Calculated properties

- gas-phase proton-transfer reaction WBr5 + HCOOH → W(HCOO)Br4 + HBr: PBE0-D3(BJ)//ωB97X-D3(BJ) (remark: the same calculation in ωB97M-V missed its lab check on activation energies; strong spin-orbit coupling is left out) activation enthalpy at 298 K (from separated reactants, doublet path) 13.4 kJ/mol
- bimolecular gas-phase O-transfer step from IrCl(CO)3 + N2O to IrOCl(CO)3 + N2: CCSD(T)//ωB97X-D3(BJ) (remark: the same calculation in ωB97M-V missed its lab check on activation energies; part of the path wasn't followed, so the barrier may be higher; a far lower saddle may exist; its basis overbinds saddles with such heavy atoms, so the barrier is probably too low) activation enthalpy at 298 K (from separated reactants, singlet path) 178.2 kJ/mol